Computed values

bare Mo(110) as against amorphous SiO2 with 4.1 × 10¹⁴ OH/cm², initial uptake of MoCl5 after the inhibitor bis(dimethylamino)dimethylsilane (100 Pa; a full layer wherever it stays), at 10 Pa precursor
functional: transition-state theory on r²SCAN+rVV10 (no better than guessing on published processes)
remark: this method missed its lab check on sticking probabilities; first steps on ideal surfaces, not a film's selectivity; one patch of a glass that a learned potential made; the slab has a lower form; this approach missed its lab check on selectivity; uptake on Mo(110) is rough
log10 of the uptake selectivity for Mo(110) over SiO2 (ratio of rates) at 250 °C: 6.8